Calculated properties

As$_{2}$CrLiSc in Pnma, no. 62
functional: r2SCAN+rVV10
calculated electronic band gap: 0.52 eV

MoN$_{5}$NbZr in Cmc2$_{1}$, no. 36
functional: DFT-r2SCAN
calculated electronic band gap: 1.69 eV